We ran DFT-r2SCAN on Sr2Cu2SbP [P-6m2] and found that its ε$_2$ at 0.5 eV excluding the intraband (Drude) term is 0.16, its ε$_2$ at 0.75 eV excluding the intraband (Drude) term is 0.13, its ε$_2$ at 1 eV excluding the intraband (Drude) term is 0.28, its ε$_2$ at 1.25 eV excluding the intraband (Drude) term is 0.41, its ε$_2$ at 1.5 eV excluding the intraband (Drude) term is 1.6 and its ε$_2$ at 2 eV excluding the intraband (Drude) term is 14.
When C15H13ClN2O3 [P-1] is calculated with r2SCAN+rVV10, the occupation n_2p per C atom is 2.7, the centroid of the occupied C 2p PDOS (E$_{VBM}$ = 0) is -5.37 eV, the occupation n_1s per H atom is 0.6, the centroid of the occupied H 1s PDOS (E$_{VBM}$ = 0) is -6.34 eV, the occupation n_2p per O atom is 4.5 and the centroid of the occupied O 2p PDOS (E$_{VBM}$ = 0) is -4.50 eV.
We ran DFT-r2SCAN on MgRh$_6$As$_4$ [P-6m2] and found that its ε$_2$ at 0.5 eV excluding the intraband (Drude) term is 45, its ε$_2$ at 0.75 eV excluding the intraband (Drude) term is 33, its ε$_2$ at 1 eV excluding the intraband (Drude) term is 30, its ε$_2$ at 1.25 eV excluding the intraband (Drude) term is 24, its ε$_2$ at 1.5 eV excluding the intraband (Drude) term is 20 and its ε$_2$ at 2 eV excluding the intraband (Drude) term is 17.
We ran r2SCAN+U+rVV10 on KCuVCl$_6$ [C2] and found that its electron effective mass along a direction 8° from [101] is 5.8 mₑ, its electron effective mass along b is 8.5 mₑ and its electron effective mass along a direction 9° from [10−1] is 20 mₑ.
We ran DFT-r2SCAN on Mn6Zn2CN [P4/mmm] and found that its E$_f$ is -0.25 eV per atom.
When NbO(PO4) [P4/n] is calculated with DFT-r2SCAN, the occupation n_4d per Nb atom is 2.6, the centroid of the occupied Nb 4d PDOS (E$_{VBM}$ = 0) is -3.70 eV, the occupation n_3p per P atom is 1.0, the centroid of the occupied P 3p PDOS (E$_{VBM}$ = 0) is -5.40 eV, the occupation n_2p per O atom is 4.9 and the centroid of the occupied O 2p PDOS (E$_{VBM}$ = 0) is -2.74 eV.
When CaGe$_3$S$_4$ [Cmcm] is calculated with r2SCAN shifted to the HSE06 gap, the computed onset–gap separation (E$_{onset}$ − E$_{gap}$) is 0.06 eV, the absorption threshold for vertical transitions at α = 10 μm⁻¹ is 1.91 eV, the α$_{dir}$(589 nm) is 19 per μm and the theoretical maximum power conversion efficiency of a 0.5 μm thick solar cell from direct absorption is 29.5 %.
When strontium aluminum tantalate [P4/mmm] is calculated with DFT-r2SCAN, the shortest Al–O bond length is 1.95 Å, the shortest Ta–O bond length is 1.96 Å and the shortest Sr–O bond length is 2.59 Å.
When Sr$_2$Pd$_3$PtGe$_4$ [P-4m2] is calculated with DFT-r2SCAN, the shortest Pd–Ge bond length is 2.53 Å, the shortest Pt–Ge bond length is 2.53 Å and the shortest Sr–Pd bond length is 3.33 Å.
We ran DFT-r2SCAN on Li2CePrO2Se2 [P4mm] and found that its E$_f$ is -2.61 eV per atom.
When Sr$_2$Cu$_3$Al$_6$ [P-62m] is calculated with DFT-r2SCAN, the average Sr Bader charge is 1.34 e, the average Cu Bader charge is -1.80 e and the average Al Bader charge is 0.45 e.
When 193Ir Mössbauer spectroscopy of LaYIrO$_6$ [P-31c] is calculated with DFT-r2SCAN, the Ir isomer shift δ (vs. Ir metal) is 0.83 mm/s.